Calculated properties

Ti₃Zn₂Al₄ (space group C2/m, monoclinic)
functional: r2SCAN
remark: metallic, and in good metals electrons carry most of the heat
bulk/shear modulus ratio: 1.34
longitudinal elastic wave velocity (vl): 7.23 km s⁻¹
transverse wave speed cT: 4.42 km s⁻¹
mean acoustic wave velocity: 4.88 km s⁻¹
θ_Debye: 583 K
κph,min: 1.4 W m-1 K-1

Mg₁₄GaSb (space group Amm2, orthorhombic)
functional: r2SCAN
remark: metallic, and in good metals electrons carry most of the heat
bulk/shear modulus ratio: 2.24
longitudinal elastic wave velocity (vl): 5.20 km s⁻¹
transverse wave speed cT: 2.75 km s⁻¹
mean acoustic wave velocity: 3.07 km s⁻¹
θ_Debye: 325 K
κph,min: 0.75 W m-1 K-1

Sr₂CuO₂I₂ (space group I4/mmm, tetragonal)
functional: r2SCAN+rVV10
bulk/shear modulus ratio: 1.48
longitudinal elastic wave velocity (vl): 3.58 km s⁻¹
transverse wave speed cT: 2.14 km s⁻¹
mean acoustic wave velocity: 2.37 km s⁻¹
θ_Debye: 248 K
κph,min: 0.54 W m-1 K-1

Ti₂Ni₃PdAl₂ (space group P4̄m2, tetragonal)
functional: r2SCAN
remark: metallic, and in good metals electrons carry most of the heat
bulk/shear modulus ratio: 3.20
longitudinal elastic wave velocity (vl): 6.09 km s⁻¹
transverse wave speed cT: 2.86 km s⁻¹
mean acoustic wave velocity: 3.22 km s⁻¹
θ_Debye: 406 K
κph,min: 1.2 W m-1 K-1

BiMgMnO₆ (space group P1̄, triclinic)
functional: r2SCAN
bulk/shear modulus ratio: 1.97
longitudinal elastic wave velocity (vl): 5.86 km s⁻¹
transverse wave speed cT: 3.22 km s⁻¹
mean acoustic wave velocity: 3.59 km s⁻¹
θ_Debye: 477 K
κph,min: 1.4 W m-1 K-1

Y2Cu2SnGe (space group P3m1)
functional: r2SCAN
remark: metallic, and in good metals electrons carry most of the heat
bulk/shear modulus ratio: 1.57
longitudinal elastic wave velocity (vl): 4.93 km s⁻¹
transverse wave speed cT: 2.89 km s⁻¹
mean acoustic wave velocity: 3.21 km s⁻¹
θ_Debye: 351 K
κph,min: 0.81 W m-1 K-1

SrAl₄Te₇ (space group Pmn2₁, orthorhombic)
functional: r2SCAN+rVV10
bulk/shear modulus ratio: 2.06
longitudinal elastic wave velocity (vl): 2.59 km s⁻¹
transverse wave speed cT: 1.41 km s⁻¹
mean acoustic wave velocity: 1.57 km s⁻¹
θ_Debye: 144 K
κph,min: 0.29 W m-1 K-1

CuGa₅Te₈ (space group C2, monoclinic)
functional: r2SCAN+rVV10
bulk/shear modulus ratio: 1.64
longitudinal elastic wave velocity (vl): 3.48 km s⁻¹
transverse wave speed cT: 2.01 km s⁻¹
mean acoustic wave velocity: 2.24 km s⁻¹
θ_Debye: 215 K
κph,min: 0.44 W m-1 K-1

SrCrCuAs2 (space group I-4m2)
functional: r2SCAN
remark: metallic, and in good metals electrons carry most of the heat
bulk/shear modulus ratio: 2.39
longitudinal elastic wave velocity (vl): 4.10 km s⁻¹
transverse wave speed cT: 2.13 km s⁻¹
mean acoustic wave velocity: 2.38 km s⁻¹
θ_Debye: 259 K
κph,min: 0.62 W m-1 K-1

C₈H₈Cl₄N₄Zn (space group Cmcm, orthorhombic)
functional: r2SCAN+rVV10
bulk/shear modulus ratio: 2.73
longitudinal elastic wave velocity (vl): 3.76 km s⁻¹
transverse wave speed cT: 1.87 km s⁻¹
mean acoustic wave velocity: 2.09 km s⁻¹
θ_Debye: 274 K
κph,min: 0.80 W m-1 K-1

Sc₁₁Ru₄ (space group Fm3̄m, cubic)
functional: r2SCAN
remark: metallic, and in good metals electrons carry most of the heat
bulk/shear modulus ratio: 4.13
longitudinal elastic wave velocity (vl): 5.06 km s⁻¹
transverse wave speed cT: 2.16 km s⁻¹
mean acoustic wave velocity: 2.45 km s⁻¹
θ_Debye: 269 K
κph,min: 0.71 W m-1 K-1

BiCoSeO₆ (space group P3̄1c, trigonal)
functional: r2SCAN+U
bulk/shear modulus ratio: 2.07
longitudinal elastic wave velocity (vl): 6.31 km s⁻¹
transverse wave speed cT: 3.42 km s⁻¹
mean acoustic wave velocity: 3.82 km s⁻¹
θ_Debye: 502 K
κph,min: 1.4 W m-1 K-1